First-principles data

Ga3AlP3As in Pmm2, neutral Ga-on-As antisite (next to 4 Al), 32-atom cell, from the pure elements
functional: DFT-PBEsol
E_f: 2.74 eV

ScHf2Zr4 in R-3m
functional: MS1
remark: doubtful: it includes the strain energy of another functional's geometry
E_form: 0.01 eV atom⁻¹

Ir3Ti2Zr3 in P6_3/mcm
functional: DFT-r2SCAN
E_form: -0.88 eV atom⁻¹

Co2IrW (110) surface in Cmcm, film 9.1 angstroms in thickness
functional: DFT-r2SCAN
work function Φ: 5.01 eV

TiAl3-type InPd3, substitutional platinum impurity at the indium site, 1-in-8 replacement
functional: r²SCAN+rVV10
substitutional energy: 1.97 eV

Ba5Ag3 in Fmmm, neutral He interstitial, 32-atom cell
functional: DFT-PBEsol
electronic DOS in a window of about ±0.4 eV centered on the Fermi energy: 0.974 states/eV per atom

Al5Ru6Mo (001) surface in Immm, film 12.7 angstroms in thickness
functional: r²SCAN+D3(BJ)
electronic DOS in a window of about ±0.2 eV centered on the Fermi energy: 0.583 states/eV per atom

TiMg6O8 in Fm-3m, substitutional gallium impurity at the magnesium site, doped with 4.17% gallium
functional: SCAN+rVV10
total magnetization of the cell: 1.002 Bohr magnetons
maximum site-projected spin moment: 0.360 Bohr magnetons

IrLaAs2, (11-20) thin film, approximately 10 Å thick, indexed in the unit cell of the ordered structure
functional: DFT-PBEsol
work function Φ: 3.83 eV

Pb5InCu4Ti6 in Amm2
functional: DFT-PBEsol
calculated band gap: 0.00 eV

K2Cr2O7 (potassium dichromate(VI)) in C2/c, substitutional vanadium impurity at the chromium site, 1-in-8 replacement
functional: DFT-HSE06
length of lattice vector a: 13.32 Å
length of lattice vector b: 7.534 Å
c: 7.508 Å
average distance from the dopant site to its 4 nearest neighbors: 1.711 Å
lattice volume change on a per-atom basis: 0.909 %

MgPb2SSe2 in P3m1
functional: r²SCAN+rVV10+SOC
remark: doubtful: it includes the strain energy of another functional's geometry
E_form: -0.86 eV atom⁻¹